Computed values

r2SCAN gives orthorhombic Ca2PO3N [Pnma, orthorhombic] a nearest neighbours (P–O) of 1.56 Å, a nearest neighbours (P–N) of 1.57 Å and a nearest neighbours (Ca–O) of 2.23 Å.

r2SCAN+rVV10 predicts that monoclinic MnSbS2Br [C2/m, monoclinic] has a nearest neighbours (Sb–S) of 2.49 Å, a nearest neighbours (Mn–S) of 2.50 Å and a nearest neighbours (Mn–Br) of 2.65 Å.

r2SCAN predicts that hexagonal CsCa(CO3)F [P-62m, hexagonal] has a nearest neighbours (C–O) of 1.29 Å, a nearest neighbours (Ca–F) of 2.27 Å and a nearest neighbours (Cs–O) of 3.09 Å.

r2SCAN gives rhombohedral KTe3O6F [R-3, rhombohedral] a nearest neighbours (Te–O) of 1.90 Å, a nearest neighbours (Te–F) of 2.46 Å and a nearest neighbours (K–F) of 2.67 Å.

r2SCAN predicts that rhombohedral Bi3ScO6 [R-3, rhombohedral] has a nearest neighbours (Sc–O) of 2.12 Å and a nearest neighbours (Bi–O) of 2.13 Å.

r2SCAN predicts that rhombohedral BaPdF6 [R-3m, rhombohedral] has a nearest neighbours (Pd–F) of 1.92 Å and a nearest neighbours (Ba–F) of 2.81 Å.

r2SCAN predicts that monoclinic Y2Si4CN6 [P2_1/c, monoclinic] has a nearest neighbours (Si–N) of 1.72 Å, a nearest neighbours (Si–C) of 1.87 Å and a nearest neighbours (Y–N) of 2.33 Å.

r2SCAN+rVV10 gives orthorhombic Cu2SO4 [Fddd, orthorhombic] a nearest neighbours (S–O) of 1.48 Å and a nearest neighbours (Cu–O) of 1.90 Å.

r2SCAN+rVV10 predicts that tetragonal ordered HgGe0.5Si0.5As2 [I-4, tetragonal] has a nearest neighbours (Si–As) of 2.37 Å, a nearest neighbours (Ge–As) of 2.44 Å and a nearest neighbours (Hg–As) of 2.63 Å.

r2SCAN predicts that cubic Gd2Ir2O7 [Fd-3m, cubic] has a nearest neighbours (Ir–O) of 2.01 Å and a nearest neighbours (Gd–O) of 2.22 Å.

r2SCAN+rVV10 predicts that Sn2P2Se6 [P21/c] has a nearest neighbours (P–Se) of 2.18 Å and a nearest neighbours (Sn–Se) of 2.87 Å.

r2SCAN predicts that triclinic BiCuW2O8 [P-1, triclinic] has a nearest neighbours (W–O) of 1.77 Å, a nearest neighbours (Cu–O) of 1.84 Å and a nearest neighbours (Bi–O) of 2.35 Å.

r2SCAN+rVV10 predicts that rhombohedral Cu3TaTe3S [R3m, rhombohedral] has a nearest neighbours (Ta–S) of 2.31 Å, a nearest neighbours (Cu–S) of 2.33 Å and a nearest neighbours (Cu–Te) of 2.59 Å.

r2SCAN gives cubic MgIn3 [Pm-3m, cubic] a nearest neighbours (Mg–In) of 3.25 Å.

r2SCAN+rVV10 gives monoclinic BaAg2SiTe2Se2 [C2, monoclinic] a nearest neighbours (Si–Se) of 2.28 Å, a nearest neighbours (Si–Te) of 2.51 Å, a nearest neighbours (Ag–Se) of 2.62 Å and a nearest neighbours (Ba–Se) of 3.43 Å.

r2SCAN gives orthorhombic Mg(OH)F [Pnma, orthorhombic] a nearest neighbours (O–H) of 0.96 Å and a nearest neighbours (Mg–F) of 2.01 Å.